compound  space group  system  method  remark  computed band gap [eV]
Sn2Si5C  Cm  -  r²SCAN+SOC  -  0.00
monoclinic Hf$_{3}$Pt$_{2}$Se$_{10}$  C2/m  -  r²SCAN+D3(BJ)+SOC  -  0.60
monoclinic ScBi$_{2}$Se$_{4}$Cl  C2/m  -  DFT (PBEsol)  -  0.95
monoclinic Hf$_{2}$PtS$_{6}$  C2/m  -  GLLB-SC  -  1.85
SrS3  Aea2  -  v2-sregTM  -  1.28
(11$\bar{2}$0)-oriented trigonal CsCaInBr$_{6}$ surface  P312  3.6 Å slab  hybrid DFT (HSE06)  -  4.03
Cu3Al  P3m1  (11-20) surface, 6.6 Å film  hybrid DFT (HSE06)  -  0.00
(010)-oriented orthorhombic Ag$_{2}$SbS$_{3}$ surface  Imm2  11.8 Å slab  DFT (r2SCAN)  doubtful: the cell's symmetry or starting geometry may have kept it from a lower structure  0.00
RbLi₂F₃  Immm, #71  (100) surface, 9.6 Å thick film  hybrid DFT (HSE06)  -  7.50
(10$\bar{1}$0)-oriented hexagonal Mg$_{3}$Y$_{3}$Zn$_{2}$Al surface  P$\bar{6}$2m  19.7 Å slab  hybrid DFT (HSE06)  -  0.00
(11$\bar{2}$0)-oriented rhombohedral Ba$_{2}$RhNi surface  R3m  8.5 Å slab  hybrid DFT (HSE06)  -  0.00
CdZn4Se2Te3  Cm  -  hybrid DFT (HSE06)  -  1.73
hexagonal perovskite RbCoCl$_{3}$  P6$_{3}$/mmc  -  HISS  doubtful: the cells may be in different spin or electronic states, so their differences needn't come from the stated change  4.22
Ba2Zn2Al  C2/m  (010) surface, 7.4 Å film  DFT (PBEsol)  -  0.00
(110)-oriented tetragonal MgLa$_{2}$Y surface  P4mm  5.2 Å slab  hybrid DFT (HSE06)  -  0.00
(11$\bar{2}$0)-oriented rhombohedral Sc$_{4}$Au$_{2}$AgGa surface  R$\bar{3}$m  7.1 Å slab  hybrid DFT (HSE06)  -  0.00